Simulation summary

[r2SCAN+rVV10] RuTe2 (Pa-3): magnetic moment = 0.00 μB per atom
[r2SCAN meta-GGA] GaHfNi2 (Fm-3m): magnetic moment = 0.00 μB per atom
[r2SCAN+rVV10] NaMgH3 (P63/mmc): magnetic moment = 0.00 μB per atom
[r2SCAN meta-GGA] Ag12Sc (Im-3): magnetic moment = 0.00 μB per atom
[r2SCAN meta-GGA] GeSi5N8 (Pm): magnetic moment = 0.00 μB per atom
[r2SCAN+U] CrFe2O4 (P4122) (remark: the magnetic order is undecided): magnetic moment = 0.29 μB per atom [measured: CrFe2O4 (spinel, Fd-3m): saturation moment per atom = 0.29 μB (approximate)]
[PBE0] ReDyNa2O6 (P21/c) (remark: 4f moments left out): magnetic moment = 0.00 μB per atom
[r2SCAN meta-GGA] Nb5Au2Zn (Pmm2): magnetic moment = 0.00 μB per atom
[r2SCAN meta-GGA] ZnRhLiSi (F-43m): magnetic moment = 0.00 μB per atom
[DFT (PBEsol)] Hf (I-43d): magnetic moment = 0.00 μB per atom
[r2SCAN meta-GGA] TiTa2O7 (C2/c): magnetic moment = 0.00 μB per atom
[DFT (PBEsol)] OsLaSiH2 (P63/mmc): magnetic moment = 0.00 μB per atom
[r2SCAN meta-GGA] Rh6YAs4 (P-6m2): magnetic moment = 0.00 μB per atom
[r2SCAN meta-GGA] Al2TbSi2 (P-3m1) (remark: 4f moments left out): magnetic moment = 0.00 μB per atom
[r2SCAN+U] wolframite-type MnMoO4 (P2/c): magnetic moment = 0.00 μB per atom
[r2SCAN+rVV10] MgCs3I5 (I4/mcm): magnetic moment = 0.00 μB per atom
[r2SCAN meta-GGA] ThCe2O6 (Immm): magnetic moment = 0.00 μB per atom
[B3LYP] Sn16ThCa15O48 (R3): magnetic moment = 0.00 μB per atom
[r2SCAN meta-GGA] Sm63Cs (Fm-3m) (remark: 4f moments left out): magnetic moment = 0.00 μB per atom
[r2SCAN meta-GGA] Zr6N (P-31m): magnetic moment = 0.00 μB per atom
[r2SCAN meta-GGA] Zn2Co (P-3m1) (remark: the magnetic order is undecided): magnetic moment = 0.53 μB per atom
[r2SCAN meta-GGA] Pt8Si3S (P4/nmm): magnetic moment = 0.00 μB per atom
[r2SCANh] Cd2TeS (P3m1): magnetic moment = 0.00 μB per atom
[r2SCAN meta-GGA] TiHgTeO6 (R3): magnetic moment = 0.00 μB per atom